We ran r2SCAN on HSE06 geometries on a nearest-neighbor Lu_{Hf}–Nb_{Hf} pair in monoclinic hafnium dioxide (P2_1/c, monoclinic) (charge -1, spin 1/2, about C1 symmetry, nucleus: O with 1 Hf at 2.01 Å, 1 Nb at 2.02 Å and 1 Lu at 2.25 Å, 2.02 Å from the atom with the most spin) and found that its oxygen-17 quadrupole coupling constant (QCC) is -1.68 MHz and its net spin within the atom's Voronoi cell is 0.039 electrons.